Computed values

reaction Ni(Me-amd)2* → Ni(Me-amd)* + Me-amd* on Al-terminated Ni2Al3(10-11), Me-amd: N,N'-dimethylacetamidinate | harmonic transition-state theory on rev-vdW-DF2 (remark: this method missed its lab check on barriers; no saddle, as the path falls straight to the products) | log10 of the forward rate constant in s⁻¹ at 200 °C 11.2 | log10 of the forward rate constant in s⁻¹ at 300 °C 11.5 | log10 of the forward rate constant in s⁻¹ at 400 °C 11.7 | log10 of the reverse rate constant in s⁻¹ at 300 °C, per site at unit coverages 1.2 | log10 of the reactive uptake coefficient per gas-surface collision at T = 300 °C 0.0
reaction Zr(CH3)Cp2Cl* → ZrCp2Cl* + CH3* on Al-terminated D023-ZrAl3(110) | harmonic transition-state theory on r2SCAN+rVV10//rev-vdW-DF2 (remark: the same calculation in rev-vdW-DF2 missed its lab check on barriers; only an estimate, as no saddle converged) | log10 of the forward rate constant in s⁻¹ at 200 °C 6.4 | log10 of the forward rate constant in s⁻¹ at 300 °C 7.4 | log10 of the forward rate constant in s⁻¹ at 400 °C 8.2 | log10 of the reverse rate constant in s⁻¹ at 300 °C, per site at unit coverages 2.1
the reaction Mo(PhEt)2* → Mo(PhEt)* + PhEt* on Mo(110) precovered with 1.1 PhEt per nm², 1.75 nm² cell, PhEt: ethylbenzene | harmonic transition-state theory on RPBE//rev-vdW-DF2 (remark: only an estimate, as no saddle converged; may be too fast, as any rise to the separated fragments isn't counted; the reactant is unbound in this method, so this means little) | log10 of the forward rate constant in s⁻¹ at 200 °C 1.6 | log10 of the forward rate constant in s⁻¹ at 300 °C 3.4 | log10 of the forward rate constant in s⁻¹ at 400 °C 4.6
reaction Ru(acac)2(CO)2* → Ru(acac)2(CO)* + CO* on Al-terminated RuAl(100) precovered with 4.3 C2H5 per nm², 1.61 nm² cell, acac: acetylacetonate | harmonic transition-state theory on rev-vdW-DF2 (remark: this method missed its lab check on clean surfaces' barriers; may be too fast, as any rise to the separated fragments isn't counted) | log10 of the forward rate constant in s⁻¹ at 200 °C -10.2 | log10 of the forward rate constant in s⁻¹ at 300 °C -6.2 | log10 of the forward rate constant in s⁻¹ at 400 °C -3.4 | log10 of the reactive sticking coefficient at 300 °C, neglecting site blocking by the layer -14.5